At the Tersoff (force field) level, SiGe7 in Pmm2 (-0.5% biaxial strain in the (001) plane) shows a strain energy of 0.632 meV atom⁻¹ and an avg. in-plane stress (+ = tension) of -0.912 GPa.
According to rigid-ion Morse (force field), SnGeSi2O8 in #44 ((001) biaxial strain, ε_∥ = +2%, ε_⊥ = 0) has a strain energy of 12.23 meV atom⁻¹ and an avg. in-plane stress (+ = tension) of 9.621 GPa.
According to r²SCAN, GeTiO4 in P312 (+1% biaxial strain in the (0001) plane) has a strain energy of -0.021 meV atom⁻¹ and an avg. in-plane stress (+ = tension) of 0.232 GPa.
At the LDA level, InGa7Te3Se5 in #156 (shear strain of +1.12% between the [11-20] and [0001] directions) shows a strain energy of 0.078 meV atom⁻¹ and a stress in shear of 0.088 GPa.